Computed values

SbNiS₃ [C2/m, no. 12] by rVV10 → formation energy -0.22 eV/atom
RuFe2Ni [P4/mmm] by SCAN (remark: doubtful: it includes the strain energy of another functional's geometry) → formation energy 0.02 eV/atom
rutile (TiO₂) by PBEsol (remark: doubtful: it includes the strain energy of another functional's geometry) → formation energy -3.13 eV/atom; vs lab value: formation enthalpy -912.7 kJ/mol (rutile, 298 K)
VWB4 [P-6m2] by WC (remark: doubtful: it includes the strain energy of another functional's geometry) → formation energy -0.52 eV/atom